When Ca3SrGe2 (Pmc21) is calculated with LAK (remark: doubtful: it includes the strain energy of another functional's geometry), the formation energy is -0.58 eV/atom.
When AsSeCl (P3m1) is calculated with r2SCAN+D3(BJ), the bulk modulus B is 31 GPa.
We ran HISS on InAuLaSr (F-43m) and found that its near-Fermi-level density of states (DOS, window half-width ≈ 0.4 eV) is 0.534 states/eV per atom.
When zirconium on the tantalum site (site 3 of 3) in Mo3Ta5 (C2/m) (1 in every 15 substituted) is calculated with GGA-PBEsol, the substitution energy E_sub is 0.54 eV.
When an ultrathin sheet of Ge3As2P (C2/m) (1 layer thick) is calculated with LDA, the ionization potential is 5.61 eV.
We ran r²SCAN on GaTi2Ge3 (Amm2) and found that its V/N is 15.9 Å³/atom.
When Al substituting for Si in Cu2MnSiS4 (I-42m) (1 in 5) is calculated with r²SCAN, the calculated maximum gap around the Fermi energy is 1.190 eV and the calculated E_LUMO − E_HOMO is 0.000 eV.
When an InScSe2(11-20) slab (R-3m) (thickness t = 9.6 Å) is calculated with LDA, the calculated energy band gap is 0.42 eV.